Computed values

crystal	functional	minimum adatom–Mg distance at the TS of the lowest-barrier hop [angstrom]	elevation above the unadsorbed surface's outermost atom at the activated state of the easiest hop [angstrom]	adatom local spin magnetic moment, magnitude, by Hirshfeld analysis at the saddle of the minimum-barrier hop [Bohr magnetons]
single Ti adatom on the Mg(0001) surface	r2SCAN+rVV10	2.87	2.06	2.66